Formula  Space group  Case  Theory  Energy relative to the P4/mmm order with 0% unlike pairs [meV/atom]
TaVIr2 intermetallic  P4/mmm, no. 123  P4/mmm order with 100% unlike pairs  RPA@r2SCAN  0.576